First-principles data

formula & symmetry & system & theory & remark & result & experimental value \\
\hline
Mn$_{2}$Fe$_{4}$Al$_{5}$Sn & Imm2, no. 44 & - & DFT-r2SCAN & - & density of states within about 0.4 eV of the Fermi energy 0.530 states/eV per atom; spin polarization near the Fermi level -41.42 %; highest Gamma-point phonon wavenumber of the calculated cell 382.2 cm^-1; maximum spin magnetic moment on a single atom 3.048 μB; E$_{mix}$ (ref. MnFe$_{2}$Sn$_{3}$ and MnFe$_{2}$Al$_{3}$, both Cmmm) -8.207 meV/atom & - \\
TaPd & P4/nmm & - & DFT (LDA) & - & density of states within about 0.4 eV of the Fermi energy 0.640 states/eV per atom & - \\
HfTi$_{2}$CN & Imm2, no. 44 & - & DFT-PBEsol & - & density of states within about 0.4 eV of the Fermi energy 0.428 states/eV per atom; highest Gamma-point phonon wavenumber of the calculated cell 660.0 cm^-1; E$_{mix}$ (ref. HfTi$_{2}$N$_{2}$ and HfTi$_{2}$C$_{2}$, both Immm) -23.49 meV/atom & - \\
AlIn$_{2}$P$_{3}$ & P6$_{3}$22, no. 182 & - & DFT-HSE06 & - & density of states within about 0.4 eV of the Fermi energy 0.262 states/eV per atom; highest Gamma-point phonon wavenumber of the calculated cell 317.9 cm^-1 & - \\
Fe2As & P4/nmm & - & DFT-PBEsol & - & density of states within about 0.4 eV of the Fermi energy 0.986 states/eV per atom; spin polarization near the Fermi level -52.64 %; maximum spin magnetic moment on a single atom 2.257 μB & ordered moment 1.28 μB (Cu2Sb type, for Fe, M(I) site) \\
NbWIrO$_{9}$ & P3m1, no. 156 & - & DFT-HSE06 & - & density of states within about 0.4 eV of the Fermi energy 0.241 states/eV per atom & - \\
Ba$_{3}$Ti$_{2}$S$_{6}$ & I4/mmm, no. 139 & +0.5% biaxial strain in the (001) plane & DFT-r2SCAN & - & density of states within about 0.4 eV of the Fermi energy 0.542 states/eV per atom; spin polarization near the Fermi level 70.58 %; maximum spin magnetic moment on a single atom 0.631 μB & - \\
MgYAl$_{4}$ & P$\bar{3}$m1, no. 164 & - & DFT-HSE06 & - & density of states within about 0.4 eV of the Fermi energy 0.386 states/eV per atom & - \\
Zr4Al7B & P-6m2 & - & DFT-HSE06 & - & density of states within about 0.4 eV of the Fermi energy 0.286 states/eV per atom; highest Gamma-point phonon wavenumber of the calculated cell 486.4 cm^-1 & - \\
Fe$_{3}$Ge & Pm$\bar{3}$n, no. 223 & - & DFT-PBEsol & doubtful: two programs disagree under PBEsol & density of states within about 0.4 eV of the Fermi energy 0.751 states/eV per atom & - \\
WV$_{3}$S$_{6}$Te$_{2}$ & P3m1, no. 156 & - & MS0 & - & density of states within about 0.4 eV of the Fermi energy 0.207 states/eV per atom; spin polarization near the Fermi level 2.90 %; maximum spin magnetic moment on a single atom 1.097 μB & - \\
MgFe2O3 & Immm & - & vdW-DF-cx & - & density of states within about 0.4 eV of the Fermi energy 0.477 states/eV per atom; spin polarization near the Fermi level -78.10 %; maximum spin magnetic moment on a single atom 3.571 μB & - \\
Ta$_{2}$WSnS$_{8}$ & P3m1, no. 156 & - & vdW-DF-cx & - & density of states within about 0.4 eV of the Fermi energy 0.375 states/eV per atom & - \\
Ti$_{2}$VBi & P4/mmm, no. 123 & - & HSEsol+SOC & - & density of states within about 0.4 eV of the Fermi energy 0.625 states/eV per atom & - \\
WRu$_{3}$Ga$_{2}$ & P4/mmm, no. 123 & - & DFT-PBEsol & - & density of states within about 0.4 eV of the Fermi energy 0.581 states/eV per atom; highest Gamma-point phonon wavenumber of the calculated cell 258.0 cm^-1 & - \\
Sc$_{3}$Bi$_{2}$S & C2/m, no. 12 & - & BEEF-vdW & - & density of states within about 0.4 eV of the Fermi energy 0.517 states/eV per atom & - \\
YZrAs & I4/mmm, no. 139 & - & DFT-PBEsol & - & density of states within about 0.4 eV of the Fermi energy 0.798 states/eV per atom & - \\
LaCo$_{2}$BGe & I4mm, no. 107 & - & SOGGA & - & density of states within about 0.4 eV of the Fermi energy 0.580 states/eV per atom & - \\
Hf$_{3}$SnSe$_{8}$ & P$\bar{3}$m1, no. 164 & - & vdW-DF-cx & - & density of states within about 0.4 eV of the Fermi energy 0.210 states/eV per atom & - \\
TaWMo$_{2}$S$_{8}$ & P3m1, no. 156 & - & rVV10 & - & density of states within about 0.4 eV of the Fermi energy 0.192 states/eV per atom; polycrystalline shear modulus in the Voigt-Reuss-Hill approximation 33.34 GPa; aggregate Young's modulus Y (VRH) 83.89 GPa; stiffness matrix element C11 203.4 GPa; stiffness matrix element C12 58.31 GPa; stiffness matrix element C13 12.14 GPa & - \\
CrRh2Sn & I4/mmm & -1% uniaxial strain along [110] & DFT-PBEsol & - & density of states within about 0.4 eV of the Fermi energy 0.551 states/eV per atom; highest Gamma-point phonon wavenumber of the calculated cell 257.6 cm^-1; maximum spin magnetic moment on a single atom 2.670 μB; strain energy 1.112 meV/atom; applied uniaxial stress (σ > 0 for tension) -2.668 GPa & - \\
Zr$_{6}$Mn$_{2}$FeRh$_{3}$ & Cmmm, no. 65 & - & DFT-PBEsol & doubtful: it relaxed to a cell whose proportions differ from the given one's by over 8% & density of states within about 0.4 eV of the Fermi energy 0.675 states/eV per atom; highest Gamma-point phonon wavenumber of the calculated cell 260.8 cm^-1; E$_{mix}$ (ref. Zr$_{2}$MnRh and Zr$_{2}$FeRh, both P4/mmm) 4.169 meV/atom & - \\
Be$_{2}$V & P6$_{3}$/mmc, no. 194 & on the lattice of Be2Mo & DFT-r2SCAN & - & density of states within about 0.4 eV of the Fermi energy 0.797 states/eV per atom & - \\
TiMoSiC$_{3}$ & P3m1, no. 156 & - & DFT-r2SCAN & - & density of states within about 0.4 eV of the Fermi energy 0.203 states/eV per atom & - \\
Co$_{4}$Al$_{2}$InGe & Pmmm, no. 47 & - & DFT-HSE06 & - & density of states within about 0.4 eV of the Fermi energy 0.327 states/eV per atom; spin polarization near the Fermi level -18.38 %; maximum spin magnetic moment on a single atom 1.355 μB & - \\
YCdIn$_{2}$ & C2/m, no. 12 & - & TM & - & density of states within about 0.4 eV of the Fermi energy 0.373 states/eV per atom & - \\
Ca$_{3}$YPt$_{4}$Cd$_{2}$ & C2, no. 5 & - & mTASK & - & density of states within about 0.4 eV of the Fermi energy 0.371 states/eV per atom & - \\
Sr$_{2}$Ag$_{3}$In & Cm, no. 8 & - & DFT-PBEsol & - & density of states within about 0.4 eV of the Fermi energy 0.549 states/eV per atom & - \\
Ta6TiVCo4 & Amm2 & - & DFT-r2SCAN & - & density of states within about 0.4 eV of the Fermi energy 0.963 states/eV per atom; highest Gamma-point phonon wavenumber of the calculated cell 324.6 cm^-1; E$_{mix}$ (ref. Ta$_{3}$TiCo$_{2}$ and Ta$_{3}$VCo$_{2}$, both Fmm2) 0.523 meV/atom & - \\
OsHI$_{6}$ & C2/m, no. 12 & at 2 GPa & DFT (LDA) & - & density of states within about 0.4 eV of the Fermi energy 0.897 states/eV per atom & - \\
Y$_{3}$HfAl$_{8}$ & P3m1, no. 156 & on the lattice of Sc3HfAl8 & AM05 & - & density of states within about 0.4 eV of the Fermi energy 0.495 states/eV per atom & - \\
ZrTa$_{3}$Si$_{4}$Te$_{4}$ & I4mm, no. 107 & - & HSE12s & - & density of states within about 0.4 eV of the Fermi energy 0.310 states/eV per atom & - \\